{"compound": "monoclinic Si₇C", "space_group": "#8", "system": "P_C (site 2 of 2), 1 in every 4 substituted", "method": "WC", "D(E) averaged from about 0.4 eV below to about 0.4 eV above E_F [states/eV per atom]": 0.116}
{"compound": "trigonal Pt₅SSe₅Te₄", "space_group": "#156", "method": "r²SCAN+D3(BJ)", "D(E) averaged from about 0.4 eV below to about 0.4 eV above E_F [states/eV per atom]": 0.300}